Calculated properties

compound & space group & method & result \\
\hline
K2UBr2Cl4 & C2/m & r2SCAN+U & field gradient Vzz (K) -0.57 ×10²¹ V/m²; field gradient's asymmetry (K) 0.76; quadrupole coupling size (K) 0.831 MHz; highest NQR line (K) 0.453 MHz; field gradient Vzz (Br) 7.12 ×10²¹ V/m²; field gradient's asymmetry (Br) 0.19 \\
Rb4B9Se9 & P-1 & HSE06 & calculated band gap 3.2 eV \\
BaRh6Si4 & P-6m2 & r²SCAN & elastic constant (C11) 287 GPa; elastic constant (C12) 114 GPa; elastic constant (C13) 151 GPa; elastic constant (C33) 282 GPa; elastic constant (C44) 97.7 GPa \\
Ag3AuSe2 & R32 & r²SCAN & elastic constant (C11) 64.7 GPa; elastic constant (C12) 50.8 GPa; elastic constant (C13) 48.2 GPa; elastic constant (C33) 155 GPa; elastic constant (C44) 4.9 GPa; elastic constant (C14) -1.5 GPa \\
Au$_{5}$GeBi & P4/mmm, No. 123 & r²SCAN & mean Bader charge (Au) -0.23 e; mean Bader charge (Ge) 0.48 e; mean Bader charge (Bi) 0.69 e \\
Ta$_{4}$NbW$_{5}$ & P4/mmm, No. 123 & r²SCAN & absorption of a small sphere in water (400 to 700 nm) 14 μm²/μm³; absorption of a small sphere in water (700 to 1350 nm) 4.5 μm²/μm³ \\
Cs$_{2}$CrCl$_{6}$ & P6$_{3}$mc, No. 186 & r2SCAN+U+rVV10 & mean Bader charge (Cs) 0.88 e; mean Bader charge (Cr) 1.78 e; mean Bader charge (Cl) -0.59 e \\
Zr$_{3}$Pd$_{4}$Ga$_{4}$ & Immm, No. 71 & r²SCAN & states at the Fermi level 0.53 per eV per atom \\
Li$_{3}$V$_{5}$O$_{8}$ & C2/m, No. 12 & r2SCAN+U & magnetisation 0.16 T \\
K$_{3}$Mg$_{2}$HgF$_{9}$ & P$\bar{3}$m1, No. 164 & r²SCAN & field gradient Vzz (Mg) 0.136 ×10²¹ V/m²; field gradient's asymmetry (Mg) 0.00; quadrupole coupling size (Mg) 0.654 MHz; highest NQR line (Mg) 0.196 MHz \\
C$_{10}$H$_{17}$Br$_{2}$N$_{3}$ & P2$_{1}$, No. 4 & r2SCAN+rVV10 shifted to the HSE06 gap & refractive index at 589 nm (at 8° from c) 1.67; refractive index at 589 nm (along b) 1.76; refractive index at 589 nm (nearly perpendicular to the bc plane) 1.83 \\
C16H22O14P4Pr2 & P-1 & r2SCAN+rVV10 & bulk modulus 35 GPa \\
La$_{12}$Co$_{5}$Sn & Immm, No. 71 & r²SCAN & states at Fermi level with spin-orbit coupling 0.67 per eV per atom \\
Sn2TeS & R-3m & r2SCAN+rVV10 & volume 28 Å³/atom \\
Y$_{2}$IrCuC & P4/mmm, No. 123 & r²SCAN & shear modulus 64.1 GPa; Young's modulus 164 GPa; Poisson ratio 0.28; density 7.89 g/cm³; hydrostatic bulk modulus 116 GPa; universal anisotropy index 2.2 \\
CoIr$_{2}$Al$_{4}$ & R$\bar{3}$m, No. 166 & r²SCAN & shear modulus 79.4 GPa; Young's modulus 206 GPa; Poisson ratio 0.30; density 9.10 g/cm³; hydrostatic bulk modulus 171 GPa; universal anisotropy index 0.09 \\
TiNbWZn & P4mm, No. 99 & r²SCAN & electrons per atom (filled shells, Zn 3d) 9.9; band centre from the Fermi level (filled shells, Zn 3d) -7.13 eV \\
Y$_{2}$RhIn & P4/mmm, No. 123 & r²SCAN & electrons per atom (filled shells, Y 4d) 2.0; band centre from the Fermi level (filled shells, Y 4d) -2.25 eV; electrons per atom (filled shells, Rh 4d) 8.4; band centre from the Fermi level (filled shells, Rh 4d) -2.49 eV; electrons per atom (filled shells, In 5s) 1.2; band centre from the Fermi level (filled shells, In 5s) -5.75 eV \\
Zr$_{6}$MnP$_{2}$ & P$\bar{6}$2m, No. 189 & r²SCAN & resistivity times mean free path along worst axis 45.5 ×10⁻¹⁶ Ω m² \\
ThI2Br2 & C2/m, no. 12 & r2SCAN+SOC & valence spin splitting 0.00 meV; valence spin splitting coefficient α 0.00 eV Å; conduction spin splitting 0.00 meV; conduction spin splitting coefficient α 0.00 eV Å \\
Lu(SeO$_{3}$)F & P2$_{1}$/c, No. 14 & r²SCAN & bulk over shear modulus 1.50; longitudinal sound speed 4.54 km/s; transverse sound speed 2.70 km/s; mean sound speed 2.99 km/s; Debye temperature 379 K; minimum lattice thermal conductivity 1.0 W/(m K) \\
Mg2ZrIn5 & I4/mmm & r²SCAN & mean Bader charge (Mg) 1.31 e; mean Bader charge (Zr) 1.18 e; mean Bader charge (In) -0.76 e \\
Nb$_{5}$W$_{4}$Mn & P4/mmm, No. 123 & r²SCAN & interband ε2 (0.5 eV) 103; interband ε2 (0.75 eV) 55; interband ε2 (1 eV) 40; interband ε2 (1.25 eV) 38; interband ε2 (1.5 eV) 29; interband ε2 (2 eV) 21 \\
C$_{16}$H$_{16}$O$_{5}$S & P$\bar{1}$, No. 2 & HSE06 & calculated band gap 3.8 eV \\
MgNi$_{4}$Cu & F$\bar{4}$3m, No. 216 & r²SCAN & magnetisation 0.26 T; spin polarisation at Fermi level -24 % \\
Ba3Ag4In4 & C2/m & r²SCAN & states at the Fermi level 0.60 per eV per atom \\
BaZn2Hf2O7 & I4/mmm & r2SCAN shifted to the HSE06 gap & refractive index at long wavelengths 2.01; electronic permittivity 4.05; refractive index at 589 nm 2.05; birefringence at long wavelengths 0.020; birefringence at 589 nm 0.022; Abbe number 40 \\
Ca5Cu4 & P21/c & r²SCAN & states at the Fermi level per eV per atom of its element (Ca 3d) 0.43; states at the Fermi level per eV per atom of its element (Cu 3d) 0.044 \\
K$_{2}$PdP$_{2}$ & Cmcm, No. 63 & r2SCAN+rVV10 & distance to the next valence band 0.48 eV \\
GdRh3Si2 & P6/mmm & r²SCAN & formation energy -1.1 eV/atom \\
CrPd$_{15}$In$_{4}$ & P4/mmm, No. 123 & r²SCAN & formation energy -0.4 eV/atom \\
MgGaAl$_{3}$ & P2$_{1}$/m, No. 11 & r²SCAN & unscreened plasma energy of free electrons 7.04 eV; least unscreened plasma energy over polarisations 5.96 eV; lowest plasmon 14.33 eV; plasmonic quality −ε1/ε2 at 633 nm 1.0; sunlight absorbed by an opaque piece 17 %; daylight through a 10 nm film 9 % \\